First-principles data

* ScZrPtGa (Amm2): r2SCAN meta-GGA optical absorption per unit volume of a small spherical particle in water between 400 and 700 nm 17 μm²/μm³, optical absorption per unit volume of a small spherical particle in water between 700 and 1350 nm 4.6 μm²/μm³
* tetragonal Ni2CoV (I-4m2): r2SCAN meta-GGA plasma frequency ωp 3.95 eV, rms band velocity at the Fermi level 3.08 ×10⁵ m/s, product of electrical resistivity ρ and carrier mean free path λ 11.0 ×10⁻¹⁶ Ω m², lowest plasma frequency ωp 3.81 eV, maximum plasma energy ħω_p 4.01 eV, resistivity–mean free path product along the best axis 10.7 ×10⁻¹⁶ Ω m²